Computed values

Formula; Space group; Case; Theory; Remark; Result; measured
HfO₂:Mg (Pca2₁, 3.12% cation-site substitution, 1.56% of O sites vacant for charge balance); -; (111)-oriented film at +3% epitaxial strain, biaxial, one Hf₃₁MgO₆₃ special quasirandom structure, uniform switching in which polar layers become spacers and vice versa; r2SCAN+rVV10; another path to the same state is lower; "volume per cation site (at the transition state) 35.41 Å³; calculated band gap (at the transition state) 4.40 eV"; -
clean (0001) surface of ruthenium; -; bis(cyclopentadienyl)dimethylhafnium adsorbed, supercell area 1.01 nm², p_gas = 10 Pa; transition-state theory on optB88-vdW//r2SCAN+rVV10; not checked against measurements; log10 of the equilibrium fractional coverage by the intact molecule, ignoring reactions (250 °C) -0.1; -
amorphous HfO₂ on an amorphous InGa₃Zn₂O₈ substrate; -; "O atom (bonded to 1 Ga at 1.89 Å, 1 Zn at 1.99 Å and 1 Hf at 2.10 Å; 0.7 Å into the amorphous InGa3Zn2O8 from the interface) in a stack"; PBEsol ΔSCF on HSE06 geometries; "atoms' shifts narrowly missed their lab check; one small model of the interface"; "core-level O 1s binding-energy shift (relative to the mean line inside the amorphous InGa3Zn2O8) -0.46 eV; initial-state part of the O 1s shift (relative to the mean line inside the amorphous InGa3Zn2O8) -0.38 eV; final-state (screening) part of the O 1s shift (relative to the mean line inside the amorphous InGa3Zn2O8) -0.08 eV"; -
perovskite SrHfO₃ with 1 N_O and 1 F_O substitutions in 8 formula units; -; most stable of the configurations tested, unstressed, P1 space group; DD-PBE0 on r2SCAN+rVV10 geometries; not checked against measurements; calculated band gap 5.58 eV; -
bare RuAl (110) substrate; -; O atom (bonded to C) of intact adsorbed Co(CO)3(NO), surface coverage 1.00 nm⁻²; r2SCAN ΔSCF on r2SCAN+rVV10 geometries; "its lab check passed, but had no case like this; at best metastable, as a reacted form is lower; a charge-transfer final state, so the main line may lie higher"; core-level O 1s binding energy (from the Fermi level, calibrated to one measured line) 532.45 eV; -
F-covered TiN(100) at a coverage of 5.6 F atoms/nm², starting from the clean surface; -; removal of one surface atom as TiF4(g), 0.71 nm² surface cell; r2SCAN+rVV10; "not checked against measurements; an upper bound"; removal energy (at the easiest site found, with any ligands taken from the surface) 4.60 eV; -
Al(354) surface; Fm-3m; off-cut from (111), not reconstructed; RPBE on rescaled PBEsol geometries; not checked against measurements; work function 4.06 eV; Al (α-Al, fcc, Fm-3m): work function = 4.28 eV
hydroxylated anatase TiO2(001), with 4.7 terminal OH per nm²; -; reaction O-H* + TiCl4 → O-TiCl3* + HCl (first ligand exchange), 1.28 nm² cell; transition-state theory on RPBE//r2SCAN+rVV10; "r2SCAN+rVV10 missed its lab check on barriers; other bonds change too; the products lie above the transition state"; log10 of the rate of crossing the barrier in s⁻¹ (from the gas at 1 Torr, per free site, 400 °C) -1.7; -
the aqueous cleavage of the Sn-O bond of Sn(CH3)(OH)2-OSn(OH)2CH3 (a cluster model of a tin-oxo resist) by Cl⁻; -; 3 further explicit waters, etchant at 1 mol/L, a path on which the metal first binds the new group; r2SCAN-D4/SMD//B3LYP-D4; "this method missed its lab check; the change with temperature is unreliable; the metal has fewer neighbors than in many solids, so may react far more easily than its film; the metal may hold too few waters; ωB97M-V's barriers on metals are below measured ones; forms with a further bridge, which can be much lower, were left out"; log10 of the Eyring rate per bond in s⁻¹ (80 °C, 1 mol/L of etchant) 8.1; -
reaction Al(C2H5)(Cp)* → Al(Cp)* + C2H5* on Al/Rh-terminated RhAl(110); -; -; rev-vdW-DF2; this method puts whole depositions too far uphill; reaction energy (each species adsorbed separately) 0.26 eV; -
surface step SiIOC(CH₃)(CHC(CH₃)(O))* → SiOC(CH₃)(CHC(CH₃)(O))* + I* on the Co/Si-terminated CoSi(100) surface; -; -; harmonic transition-state theory on rev-vdW-DF2; "this method missed its lab check on barriers; close to its periodic image, so may depend on the cell's size"; "log10 of the forward rate constant in s⁻¹ (200 °C) 5.1; log10 of the forward rate constant in s⁻¹ (300 °C) 6.5; log10 of the forward rate constant in s⁻¹ (400 °C) 7.4"; -
the reaction SiBrI2* → SiBrI* + I* on Si-terminated hexagonal MoSi2(10-11); -; -; harmonic transition-state theory on RPBE//rev-vdW-DF2; the surface itself rearranges; "log10 of the forward rate constant in s⁻¹ (200 °C) 12.0; log10 of the forward rate constant in s⁻¹ (300 °C) 12.2; log10 of the forward rate constant in s⁻¹ (400 °C) 12.3; log10 of the backward rate constant in s⁻¹ (300 °C, per site at unit coverages) 5.0"; -
perovskite phase of SrTiO₃; -; I4cm film in (001) orientation, strained -1% along both in-plane directions, a ≤ b in the pseudocubic basis; r2SCAN+rVV10; "this method missed its lab check; functionals disagree on how polar it is; the cell is polar, so this may be a frozen ferroelectric's response; r2SCAN+rVV10 missed a lab check of how strain shifts anatase's soft mode; omits the quantum motion that keeps real SrTiO3 non-polar"; "soft-mode frequency along a 108 cm-1; soft-mode frequency along b 108 cm-1; soft-mode frequency along c 113 cm-1; soft-mode share of the ionic permittivity along a 0.89; soft-mode share of the ionic permittivity along b 0.89; soft-mode share of the ionic permittivity along c 0.29"; -
an extra Cd atom in organosilicate glass (SiCOH) with CH2 as a quarter of its bridges; -; charge 0, mean over cells; DD-PBE0 on r2SCAN geometries; "not checked against measurements; the glass is a bond-switching model; a saddle is unconfirmed"; barrier to migrate 10 Å from its lowest site 1.16 eV; -
InGaZnO4; P2/m; Os on Ga's site, Ga and Zn ordered in rows, charge +2, spin 1/2, about Cs symmetry, nucleus: O with 1 Os at 1.82 Å, 1 Ga at 2.01 Å and 1 Zn at 2.15 Å, 1.82 Å from the atom with the most spin, mean of 2 alike; DFT-HSE06; -; net p spin on the atom (in its PAW sphere) 0.077 electrons; -
amorphous 3:1:2 indium-gallium-zinc oxide; -; "O atom (bonded to 3 In and 1 Zn; 3.50 Å from the defect) at interstitial H (charge -1; as H on metal; nearest metals Zn at 1.7 Å, In at 2.0 Å, Ga at 2.9 Å, Zn at 2.9 Å and Zn at 3.2 Å)"; DFT-r2SCAN; "not checked against measurements; a learned potential made the glass; usually not the lowest form at this charge; without the cell's charged background, about 0.2 eV higher per unit of positive charge; with the core hole its sign may differ"; "initial-state O 1s binding-energy shift (relative to its element's mean in the defect-free film) -0.03 eV; initial-state O 1s binding-energy shift (relative to the same atom without the defect) 0.05 eV"; -